La7YO12 (space group Pm) by DFT-HSE06 => formation energy referenced to the Pnma phases of Y2O3 and La2O3 23.36 meV/atom
La3Y5O12 (space group Pm) by DFT-HSE06 => formation energy referenced to the Pnma phases of Y2O3 and La2O3 24.57 meV/atom